Simulation summary

compound  space group  system  method  spectral width of the emission at T = 300 K (h⁺ capture, initial q = -1) [eV]
InAl3As4  P-43m, #215  Ir_Al center, alloy with an ordered atomic arrangement  DD-RSH-CAM  0.23